Relaxed structures from a DFT study of a Si vacancy near the interface of SiO2 on 4H-SiC(1-100)

They can include metastable forms and reference structures, such as a clean host or a free molecule. Learned potentials proposed many of the starting structures, and made any amorphous part.

A periodic cell (C80H4O69Si111, charge +2), relaxed in HSE06:
264
Lattice="12.3112 0 0 0 10.0772 0 -0.1149 0.7693 25.09" pbc="T T T"
C 4.641 7.201 0.148
Si 7.652 5.177 0.181
Si 4.558 5.286 0.151
C 7.791 7.082 0.2
C 1.528 7.196 0.242
H 3.08 10.041 0.168
Si 10.784 5.159 0.345
Si 1.516 5.307 0.309
C 10.77 7.05 0.359
Si 6.199 7.782 1.045
Si 6.132 2.704 1.132
Si 3.065 2.8 1.107
C 6.106 4.588 1.05
C 9.186 4.556 1.127
Si 3.099 7.775 1.116
Si 0.023 2.665 1.154
Si 9.221 2.711 1.224
C 0.025 4.55 1.172
C 3.075 4.69 1.176
Si 0.004 7.775 1.166
Si 9.247 7.77 1.19
C 3.085 9.644 1.192
C 6.205 9.666 1.159
C 9.229 9.667 1.181
C 12.273 9.654 1.193
Si 1.541 0.21 2.025
Si 4.633 0.219 2.01
C 1.571 2.102 2.025
C 4.588 2.117 2.003
Si 7.702 0.205 2.079
Si 10.761 0.202 2.083
C 7.669 2.101 2.07
C 10.78 2.095 2.071
Si 0.016 5.216 2.933
Si 6.15 5.233 2.86
Si 9.22 5.228 2.901
Si 3.095 5.267 2.93
C 0.016 7.117 2.935
C 6.192 7.132 2.853
C 9.247 7.124 2.947
C 3.105 7.154 2.91
Si 1.563 2.723 3.797
Si 4.614 2.73 3.786
Si 7.691 2.726 3.819
Si 10.784 2.721 3.82
C 1.564 4.612 3.824
C 4.633 4.62 3.805
C 7.684 4.614 3.799
C 10.769 4.608 3.806
Si 10.79 7.749 3.813
Si 1.565 7.765 3.793
Si 4.652 7.772 3.767
Si 7.706 7.755 3.796
C 7.708 9.642 3.845
C 10.777 9.637 3.848
C 1.549 9.652 3.812
C 4.639 9.66 3.799
Si 0.017 0.204 4.691
Si 3.095 0.206 4.681
Si 6.163 0.213 4.69
Si 9.244 0.203 4.71
C 0.018 2.097 4.694
C 3.093 2.1 4.7
C 6.154 2.106 4.698
C 9.24 2.098 4.716
Si 1.569 5.242 5.58
Si 4.643 5.249 5.572
Si 7.703 5.245 5.57
Si 10.787 5.24 5.57
C 1.577 7.137 5.579
C 4.655 7.146 5.572
C 7.717 7.139 5.593
C 10.796 7.133 5.599
Si 0.039 7.762 6.439
Si 0.022 2.719 6.452
Si 3.098 2.728 6.462
Si 6.167 2.739 6.457
Si 9.252 2.728 6.476
C 0.02 4.607 6.452
C 3.111 4.619 6.489
C 6.172 4.625 6.479
C 9.249 4.617 6.472
Si 3.114 7.766 6.456
Si 6.184 7.777 6.453
Si 9.259 7.767 6.457
C 0.024 9.646 6.475
C 3.101 9.654 6.474
C 6.171 9.663 6.475
C 9.25 9.654 6.498
Si 7.701 0.238 7.332
C 1.549 2.096 7.345
Si 1.56 10.283 7.347
Si 4.635 10.297 7.349
Si 10.804 10.278 7.345
C 4.643 2.112 7.352
C 7.706 2.127 7.371
C 10.8 2.094 7.375
Si 0.034 5.228 8.206
Si 9.26 5.233 8.238
Si 6.18 5.25 8.248
C 0.05 7.128 8.217
Si 3.12 5.243 8.265
C 3.125 7.142 8.254
C 6.2 7.149 8.262
C 9.273 7.136 8.287
Si 1.546 2.711 9.103
Si 4.65 2.744 9.106
Si 10.811 2.717 9.144
Si 7.713 2.752 9.147
C 1.55 4.602 9.116
C 10.816 4.623 9.116
C 7.718 4.668 9.147
Si 10.845 7.742 9.054
Si 1.579 7.761 9.11
Si 4.663 7.779 9.125
Si 7.727 7.831 9.055
C 1.553 9.643 9.137
C 4.648 9.662 9.136
C 7.699 9.684 9.119
C 4.669 4.633 9.19
C 10.806 9.614 9.156
C 3.102 2.079 9.927
Si 9.251 10.305 9.918
C 6.171 2.143 10.039
C 9.258 2.081 10.022
Si 0.027 10.276 10.036
Si 3.098 10.265 10.004
Si 6.16 10.343 10.016
C 0.036 2.09 10.074
O 11.034 7.037 10.68
Si 10.781 5.142 10.907
Si 1.534 5.224 10.876
Si 7.814 5.199 10.95
C 1.557 7.124 10.898
C 4.697 7.16 10.906
Si 4.705 5.261 11
C 7.818 7.355 11.057
C 8.637 8.306 11.483
Si 3.064 2.734 11.627
C 3.066 4.625 11.741
C 9.299 4.622 11.736
Si 0.007 7.717 11.708
C 9.181 9.505 11.747
Si 6.13 2.764 11.824
Si 9.286 2.779 11.789
C -0.015 4.614 11.84
Si 3.124 7.731 11.763
C -0.033 9.562 11.814
C 3.093 9.601 11.792
C 6.139 9.777 11.814
Si 0.016 2.712 11.882
C 6.306 4.665 11.928
Si 6.046 7.931 11.902
C 1.629 2.034 12.647
C 4.531 2.183 12.648
C 10.759 2.002 12.664
C 7.716 2.22 12.741
Si 1.567 10.193 12.685
Si 4.568 10.377 12.689
Si 10.801 10.21 12.769
Si 7.625 10.299 12.816
O 11.922 7.03 13.114
O 3.243 6.971 13.208
Si 2.893 5.394 13.438
Si 12.24 5.465 13.53
O 6.002 7.546 13.486
H 10.694 2.354 13.705
Si 7.186 4.766 13.687
O 7.772 3.163 13.839
O 2.081 2.486 13.949
O 8.021 6.214 13.972
O 7.85 9.198 14.008
O 1.426 5.38 14.089
H 4.622 9.907 14.088
Si 3.702 2.836 14.189
O 1.651 9.62 14.19
O 10.74 9.74 14.306
O 3.79 4.456 14.384
Si 7.35 7.658 14.443
O 11.279 5.009 14.731
O 6.201 4.737 14.944
O 4.219 2.151 15.526
Si 1.647 8.924 15.665
O 2.661 7.656 15.768
O 0.103 8.469 15.91
Si 11.045 9.342 15.88
O 7.351 7.804 16.037
Si 11.226 4.614 16.317
O 10.906 3.029 16.4
Si 5.932 5.043 16.501
O 4.956 6.343 16.507
O 9.764 8.591 16.474
O 2.146 10.033 16.735
O 11.337 0.555 16.777
Si 3.859 7.454 16.87
Si 4.08 2.8 17.015
O 10.023 5.401 17.026
O 2.811 3.79 17.067
O 0.335 4.866 17.078
O 4.479 8.965 17.089
O 7.365 5.213 17.154
O 5.333 3.76 17.276
Si 8.357 8.311 17.25
Si 11.568 1.98 17.447
O 0.809 2.364 17.669
Si 3.44 10.072 17.734
Si 1.397 3.87 17.82
O 4.01 1.491 17.95
Si 8.708 5.477 17.971
O 7.713 9.627 17.971
O 3.149 7.039 18.26
O 8.58 7.083 18.311
O 10.941 2.124 18.915
O 8.789 4.323 19.112
O 3.048 9.521 19.198
O 1.678 4.3 19.346
Si 7.978 10.184 19.512
Si 3.269 7.959 19.594
O 9.545 9.74 19.608
O 7.846 1.759 19.792
O 4.776 7.765 20.13
Si 8.501 3.23 20.313
O 11.669 8.14 20.377
Si 11.223 2.15 20.518
O 2.06 7.537 20.54
O 6.973 9.293 20.466
Si 10.636 9.357 20.738
Si 1.144 4.319 20.876
O 0.144 3.058 21.014
O 11.487 10.71 21.014
O 9.856 2.792 21.084
O 0.332 5.713 21.095
Si 0.571 7.317 21.114
Si 6.073 8.046 21.053
O 6.899 6.66 21.232
O 7.751 4.179 21.431
O 2.398 4.14 21.929
O 9.648 8.987 21.952
Si 7.778 5.645 22.155
O 9.213 6.434 22.345
O 5.472 8.334 22.514
O 0.607 7.899 22.608
Si 9.355 7.894 23.066
O 2.949 8.983 23.123
Si 2.751 4.513 23.468
Si 1.422 8.803 23.644
Si 4.489 8.942 23.608
O 4.105 5.422 23.739
O 7.314 5.474 23.716
O 0.79 10.315 23.688
O 5.001 10.497 23.74
O 7.68 0.914 23.865
O 10.524 0.886 23.898
O 1.481 5.433 23.907
O 7.991 8.249 23.916
H 10.718 5.507 24.026
O 10.63 8.124 24.047
Si 6.204 1.127 24.549
Si 12.013 1.055 24.561
Si 9.101 1.223 24.599
O 2.882 3.277 24.558
O -0.06 2.669 24.772
O 5.99 2.733 24.753
O 9.111 2.841 24.82

A periodic cell (C80H4O69Si111, charge +1, net moment 1 μB), relaxed in HSE06:
264
Lattice="12.3112 0 0 0 10.0772 0 -0.1149 0.7693 25.09" pbc="T T T"
Si 7.652 5.173 0.184
Si 4.558 5.282 0.155
C 7.791 7.079 0.204
C 1.528 7.193 0.247
C 4.642 7.198 0.151
H 3.081 10.038 0.171
Si 1.516 5.304 0.314
Si 10.783 5.156 0.35
C 10.77 7.047 0.363
Si 6.133 2.7 1.137
Si 3.065 2.796 1.111
C 6.106 4.584 1.051
C 9.186 4.552 1.129
Si 3.099 7.772 1.123
Si 6.2 7.778 1.053
Si 0.022 2.661 1.159
Si 9.221 2.708 1.229
C 0.025 4.547 1.174
C 3.075 4.687 1.178
Si 0.003 7.771 1.174
Si 9.247 7.766 1.198
C 3.086 9.64 1.195
C 6.205 9.662 1.163
C 9.229 9.663 1.185
C 12.273 9.65 1.197
Si 1.542 0.206 2.032
Si 4.633 0.215 2.017
C 1.571 2.098 2.026
C 4.588 2.114 2.004
Si 7.702 0.201 2.087
Si 10.761 0.198 2.091
C 7.669 2.097 2.072
C 10.781 2.092 2.073
Si 0.016 5.213 2.939
Si 6.151 5.229 2.866
Si 9.22 5.224 2.908
Si 3.096 5.263 2.935
C 0.016 7.114 2.938
C 6.193 7.128 2.856
C 3.106 7.151 2.913
C 9.247 7.12 2.951
Si 1.563 2.72 3.803
Si 4.615 2.726 3.791
Si 7.691 2.722 3.826
Si 10.784 2.716 3.827
C 1.564 4.608 3.825
C 4.633 4.616 3.805
C 7.685 4.61 3.8
C 10.769 4.604 3.808
Si 10.789 7.745 3.823
Si 1.565 7.761 3.8
Si 4.653 7.768 3.775
Si 7.707 7.75 3.807
C 1.549 9.649 3.814
C 7.708 9.638 3.848
C 4.641 9.656 3.801
C 10.777 9.633 3.851
Si 0.017 0.2 4.699
Si 3.096 0.202 4.688
Si 6.164 0.208 4.7
Si 9.245 0.197 4.721
C 0.018 2.093 4.695
C 3.093 2.097 4.7
C 6.154 2.101 4.698
C 9.241 2.094 4.717
Si 1.569 5.238 5.586
Si 4.644 5.246 5.577
Si 7.704 5.241 5.578
Si 10.786 5.236 5.577
C 1.576 7.134 5.58
C 4.657 7.143 5.573
C 7.718 7.135 5.597
C 10.794 7.13 5.603
Si 0.038 7.758 6.448
Si 0.02 2.715 6.458
Si 3.1 2.724 6.467
Si 6.17 2.734 6.463
Si 9.252 2.723 6.483
C 0.021 4.603 6.452
C 3.111 4.615 6.487
C 6.172 4.621 6.479
C 9.251 4.612 6.472
Si 3.115 7.762 6.461
Si 6.186 7.772 6.469
Si 9.258 7.761 6.476
C 0.023 9.643 6.477
C 9.251 9.648 6.501
C 3.102 9.65 6.473
C 6.173 9.659 6.477
Si 7.704 0.23 7.35
C 1.551 2.092 7.344
C 4.644 2.109 7.35
C 7.706 2.121 7.37
C 10.801 2.088 7.375
Si 1.561 10.278 7.351
Si 4.638 10.292 7.356
Si 10.802 10.271 7.359
Si 0.033 5.227 8.211
Si 9.258 5.229 8.246
C 0.047 7.126 8.218
C 3.125 7.139 8.25
Si 3.122 5.241 8.268
Si 6.185 5.25 8.254
C 6.202 7.147 8.266
C 9.271 7.13 8.294
Si 1.547 2.707 9.105
Si 4.655 2.742 9.11
Si 10.807 2.712 9.15
C 1.551 4.598 9.114
C 10.819 4.616 9.114
C 7.719 4.659 9.143
Si 10.837 7.74 9.071
Si 1.579 7.756 9.112
Si 4.664 7.775 9.133
Si 7.729 7.815 9.111
C 1.557 9.639 9.135
C 4.651 9.659 9.134
C 7.704 9.681 9.121
Si 7.716 2.754 9.151
C 4.669 4.63 9.187
C 10.807 9.61 9.159
C 3.103 2.075 9.923
C 6.173 2.142 10.035
C 9.257 2.084 10.021
Si 0.028 10.269 10.036
Si 3.103 10.26 10.007
Si 6.169 10.338 10.024
Si 9.253 10.297 9.958
C 0.038 2.084 10.07
O 11.079 7.005 10.672
Si 10.784 5.142 10.908
Si 1.537 5.222 10.876
Si 7.821 5.273 10.94
C 1.565 7.121 10.896
C 4.683 7.162 10.906
Si 4.708 5.269 11
C 7.758 7.355 11.067
C 8.774 8.253 11.378
Si 3.068 2.73 11.624
C 3.068 4.62 11.738
C 9.298 4.639 11.728
Si 0.019 7.714 11.704
Si 6.142 2.778 11.82
Si 9.279 2.795 11.789
C -0.009 4.607 11.837
Si 3.131 7.728 11.76
C -0.025 9.556 11.809
C 3.097 9.6 11.793
C 9.147 9.552 11.766
C 6.144 9.775 11.81
Si 0.014 2.706 11.881
C 6.307 4.681 11.915
Si 6.081 7.911 11.878
C 1.63 2.029 12.64
C 4.536 2.184 12.64
C 10.758 2.004 12.65
C 7.713 2.236 12.741
Si 1.567 10.19 12.675
Si 10.766 10.2 12.717
Si 4.586 10.371 12.681
Si 7.666 10.297 12.782
O 11.941 7.029 13.116
O 3.229 6.966 13.21
Si 2.892 5.387 13.433
Si 12.245 5.461 13.52
O 5.984 7.559 13.483
H 10.701 2.339 13.696
Si 7.179 4.789 13.668
O 7.759 3.194 13.839
O 2.084 2.478 13.946
O 8.017 6.231 13.967
O 7.841 9.211 14.012
O 1.426 5.363 14.093
H 4.619 9.915 14.085
Si 3.705 2.83 14.174
O 1.653 9.628 14.189
O 10.74 9.744 14.277
O 3.785 4.449 14.385
Si 7.337 7.681 14.419
O 11.281 5.018 14.73
O 6.189 4.769 14.93
O 4.213 2.15 15.522
Si 1.638 8.932 15.656
O 2.652 7.663 15.773
Si 11.035 9.355 15.842
O 0.095 8.48 15.905
O 7.341 7.806 16.027
Si 11.225 4.626 16.31
O 10.9 3.043 16.404
Si 5.93 5.053 16.484
O 4.949 6.349 16.526
O 9.761 8.607 16.464
O 2.138 10.037 16.738
O 11.328 0.565 16.753
Si 3.852 7.462 16.868
Si 4.08 2.806 17.001
O 10.029 5.413 17.03
O 2.811 3.796 17.07
O 0.333 4.873 17.08
O 7.364 5.211 17.145
O 4.473 8.972 17.094
Si 8.35 8.318 17.224
O 5.333 3.766 17.263
Si 11.564 1.983 17.433
O 0.804 2.369 17.665
Si 3.433 10.083 17.728
Si 1.395 3.874 17.814
O 4.005 1.501 17.946
Si 8.703 5.488 17.958
O 7.712 9.632 17.966
O 3.139 7.052 18.262
O 8.572 7.094 18.297
O 10.942 2.115 18.908
O 8.784 4.335 19.107
O 3.047 9.536 19.199
O 1.676 4.301 19.344
Si 7.975 10.187 19.503
Si 3.265 7.973 19.59
O 9.541 9.745 19.613
O 7.844 1.765 19.785
O 4.771 7.775 20.132
Si 8.498 3.239 20.302
O 11.667 8.146 20.384
Si 11.22 2.153 20.509
O 2.059 7.552 20.543
O 6.971 9.299 20.463
Si 10.632 9.362 20.742
Si 1.143 4.322 20.872
O 0.139 3.063 21.01
O 11.482 10.716 21.018
O 9.854 2.801 21.072
O 0.336 5.719 21.094
Si 0.572 7.323 21.116
Si 6.07 8.053 21.051
O 6.895 6.665 21.232
O 7.749 4.184 21.427
O 2.394 4.141 21.931
O 9.646 8.989 21.956
Si 7.776 5.649 22.153
O 9.211 6.437 22.341
O 5.471 8.337 22.515
O 0.608 7.898 22.613
Si 9.355 7.894 23.07
O 2.949 8.983 23.128
Si 2.748 4.513 23.471
Si 4.489 8.94 23.614
O 4.103 5.422 23.739
O 7.316 5.476 23.715
Si 1.423 8.801 23.652
O 0.789 10.313 23.691
O 5.002 10.496 23.744
O 7.68 0.91 23.869
O 10.524 0.883 23.903
O 1.479 5.434 23.909
O 7.99 8.245 23.919
H 10.717 5.508 24.029
O 10.63 8.121 24.05
Si 6.205 1.123 24.557
Si 12.012 1.051 24.568
Si 9.101 1.219 24.607
O 2.88 3.276 24.558
O -0.061 2.666 24.774
O 5.991 2.73 24.755
O 9.111 2.837 24.823

A periodic cell (C80H4O69Si111, charge +1, net moment 1 μB), relaxed in HSE06:
264
Lattice="12.3112 0 0 0 10.0772 0 -0.1149 0.7693 25.09" pbc="T T T"
Si 7.627 5.16 0.188
Si 4.532 5.276 0.181
C 7.768 7.066 0.209
C 4.62 7.191 0.157
H 3.05 10.032 0.192
Si 1.487 5.295 0.331
C 1.501 7.184 0.253
Si 10.753 5.145 0.365
C 10.745 7.037 0.37
Si 3.034 2.787 1.138
C 9.156 4.541 1.145
C 6.08 4.576 1.066
Si 3.072 7.763 1.135
Si 6.174 7.769 1.065
Si 12.301 2.65 1.175
Si 6.103 2.692 1.158
Si 9.191 2.697 1.246
C -0.006 4.537 1.192
C 3.043 4.679 1.201
Si 9.219 7.755 1.208
Si 12.286 7.761 1.186
C 3.054 9.631 1.215
C 12.241 9.639 1.212
C 6.176 9.653 1.182
C 9.198 9.652 1.202
Si 4.602 0.204 2.037
C 1.535 2.088 2.047
C 4.558 2.104 2.024
Si 1.506 0.196 2.051
Si 7.672 0.19 2.107
Si 10.729 0.187 2.109
C 7.64 2.087 2.091
C 10.749 2.081 2.092
Si 6.118 5.22 2.884
Si 9.184 5.214 2.925
C 3.07 7.142 2.93
C 6.159 7.119 2.872
Si 12.288 5.203 2.957
Si 3.056 5.255 2.959
C 9.213 7.11 2.964
C 12.29 7.104 2.952
Si 1.519 2.709 3.823
Si 4.578 2.715 3.81
Si 7.657 2.711 3.844
Si 10.745 2.707 3.846
C 4.595 4.606 3.823
C 7.65 4.599 3.82
C 10.731 4.594 3.83
Si 7.673 7.74 3.826
Si 10.752 7.735 3.841
Si 1.524 7.75 3.818
Si 4.618 7.757 3.796
C 1.505 9.638 3.833
C 4.604 9.646 3.822
C 1.518 4.599 3.851
C 7.675 9.627 3.867
C 10.739 9.623 3.87
Si 3.053 0.19 4.701
Si 6.131 0.194 4.721
Si 9.208 0.187 4.745
Si 12.284 0.189 4.724
C 3.049 2.085 4.71
C 6.119 2.089 4.712
C 9.205 2.084 4.738
C 12.285 2.084 4.721
Si 1.514 5.229 5.614
Si 4.6 5.236 5.595
Si 7.663 5.232 5.598
Si 10.739 5.229 5.6
C 1.527 7.124 5.602
C 4.618 7.133 5.597
C 7.68 7.124 5.617
C 10.75 7.12 5.623
Si 3.046 2.712 6.472
Si 6.128 2.719 6.474
Si 9.209 2.712 6.505
Si 12.278 2.704 6.487
C 3.057 4.603 6.501
C 6.129 4.607 6.492
C 9.209 4.604 6.501
C 12.27 4.594 6.499
Si -0.012 7.748 6.474
Si 3.069 7.75 6.478
Si 6.154 7.758 6.504
Si 9.215 7.753 6.506
C -0.031 9.633 6.506
C 3.049 9.638 6.483
C 6.138 9.646 6.499
C 9.211 9.638 6.524
C 4.589 2.092 7.336
C 1.498 2.083 7.362
C 7.667 2.105 7.383
C 10.75 2.084 7.416
Si 1.509 10.268 7.369
Si 4.588 10.275 7.354
Si 7.671 10.286 7.386
Si 10.748 10.261 7.403
Si -0.037 5.218 8.265
Si 3.061 5.231 8.277
Si 6.133 5.245 8.259
Si 9.203 5.236 8.272
C -0.005 7.114 8.254
C 3.075 7.126 8.267
C 6.181 7.137 8.298
C 9.231 7.129 8.322
Si 1.487 2.697 9.123
Si 4.588 2.726 9.081
C 1.49 4.589 9.145
Si 10.789 7.744 9.093
Si 1.534 7.75 9.134
Si 4.628 7.754 9.14
C 4.588 9.636 9.119
Si 7.665 2.732 9.155
Si 10.746 2.696 9.197
C 4.607 4.614 9.176
C 7.669 4.643 9.15
C 10.726 4.609 9.214
Si 7.706 7.8 9.234
C 1.497 9.632 9.152
C 10.748 9.604 9.21
C 7.668 9.666 9.158
C 3.048 2.062 9.915
C 6.101 2.104 9.969
Si 3.053 10.245 10.001
Si 6.105 10.301 9.994
C -0.019 2.084 10.106
C 9.198 2.067 10.063
Si 9.187 10.227 10.097
Si -0.026 10.264 10.076
O 11.006 7.029 10.737
Si 1.488 5.224 10.904
Si 7.669 5.345 10.9
C 1.519 7.119 10.922
C 4.647 7.14 10.915
Si 4.639 5.249 10.978
Si 10.743 5.223 10.988
C 7.744 7.305 11.1
Si 3.017 2.715 11.612
Si 6.048 2.733 11.71
C 3.023 4.605 11.743
Si -0.008 7.744 11.749
Si 9.21 2.728 11.811
C 6.208 4.607 11.846
C 9.143 4.676 11.828
Si 3.107 7.722 11.763
Si 6.11 7.87 11.838
C 3.046 9.59 11.779
C 6.078 9.743 11.759
Si -0.043 2.712 11.917
C 12.249 4.629 11.9
C 9.101 9.545 11.89
C 12.237 9.578 11.86
C 8.532 8.139 12.205
C 1.586 2.049 12.647
C 4.491 2.144 12.601
C 7.594 2.203 12.628
C 10.702 2.019 12.711
Si 1.541 10.207 12.683
Si 4.547 10.331 12.652
Si 7.581 10.415 12.661
Si 10.683 10.19 12.797
O 8.677 5.096 13.155
O 3.266 6.957 13.21
O 11.973 7.043 13.167
Si 2.947 5.377 13.438
Si 7.132 4.521 13.504
O 6.257 7.527 13.463
Si -0.002 5.488 13.581
H 10.656 2.373 13.751
O 2.071 2.534 13.928
O 7.349 2.92 13.863
Si 3.709 2.812 14.137
O 1.495 5.363 14.132
Si 7.647 8.183 14.064
H 4.585 9.869 14.053
O 1.728 9.696 14.202
O 7.542 9.818 14.175
O 3.903 4.437 14.348
O 10.786 9.702 14.353
O 11.353 5.066 14.796
O 6.489 5.161 14.786
O 4.163 2.113 15.489
O 7.912 7.797 15.633
O 2.882 7.75 15.717
Si 1.821 8.984 15.656
O 0.3 8.476 15.923
Si 11.251 9.366 15.886
O 11.057 3.082 16.442
Si 11.375 4.664 16.374
Si 6.125 5.15 16.355
O 5.166 6.44 16.555
O 11.613 0.622 16.692
O 10.07 8.642 16.671
O 2.327 10.087 16.734
Si 4.214 2.844 16.936
Si 4.035 7.537 16.857
O 5.504 3.786 16.954
O 7.554 5.144 17.036
O 2.991 3.872 17.145
O 0.505 4.918 17.092
O 10.213 5.445 17.145
Si 8.548 8.318 17.097
O 4.665 9.033 17.125
Si 11.745 2.009 17.441
O 0.97 2.424 17.709
Si 3.615 10.147 17.735
O 7.808 9.593 17.842
O 4.206 1.566 17.931
Si 1.555 3.928 17.854
Si 8.809 5.489 17.942
O 3.231 7.124 18.201
O 8.58 7.096 18.194
O 11.059 2.067 18.889
O 8.82 4.35 19.106
O 3.186 9.597 19.195
O 1.784 4.343 19.391
Si 7.998 10.158 19.404
Si 3.303 8.013 19.558
O 9.557 9.738 19.597
O 7.87 1.749 19.707
O 4.77 7.734 20.159
Si 8.517 3.223 20.267
O 2.037 7.614 20.445
O 11.654 8.137 20.378
O 6.973 9.273 20.357
Si 11.261 2.135 20.497
Si 10.626 9.355 20.743
Si 1.178 4.328 20.889
O 9.877 2.778 21.022
O 0.167 3.069 20.992
Si 6.086 8.054 21.035
O 11.487 10.702 21.038
O 0.376 5.729 21.089
Si 0.585 7.338 21.086
O 6.908 6.665 21.243
O 7.769 4.166 21.407
O 2.402 4.125 21.966
O 9.633 8.972 21.951
Si 7.781 5.628 22.153
O 9.214 6.419 22.353
O 5.494 8.388 22.499
O 0.629 7.899 22.588
Si 9.349 7.882 23.074
O 2.943 8.973 23.133
Si 2.733 4.501 23.506
Si 4.486 8.937 23.61
O 7.31 5.455 23.715
Si 1.413 8.794 23.655
O 0.768 10.302 23.707
O 4.084 5.412 23.768
O 4.971 10.499 23.766
O 7.651 0.9 23.888
O 10.496 0.869 23.918
O 1.456 5.418 23.93
O 7.985 8.234 23.927
H 10.688 5.492 24.047
O 10.626 8.108 24.055
Si 11.985 1.038 24.583
Si 6.178 1.119 24.577
Si 9.074 1.207 24.624
O 2.857 3.262 24.588
O -0.091 2.654 24.791
O 5.965 2.725 24.774
O 9.085 2.826 24.84
